* CaPPt$_3$ (space group I4mm, tetragonal): DFT-r2SCAN lattice constant a 4.013 Å, lattice constant c 10.81 Å, density 12.52 g/cm³, mean distance to the nearest neighbour 2.419 Å, shortest distance between two atoms 2.206 Å
* Ge$_3$Sn$_4$ (space group P1, triclinic): DFT-r2SCAN lattice constant a 4.374 Å, lattice constant b 7.590 Å, lattice constant c 13.12 Å